Compound, Case, Theory, Remark, C_Q(¹¹⁵In) [MHz]
amorphous InGaZnO4, "In atom (bonded to 6 O at 2.09 to 2.37 Å), defect-free, quenched sample 4", LAK on r²SCAN geometries, "such values missed their lab check, which had only other elements; a learned potential made the glass", 228